crystal, space group, system, functional, ionization energy [eV]
Bi2OSF2, Pmc21, "(1 1 0) surface, thickness t = 10.3 Å", HSE06, 7.20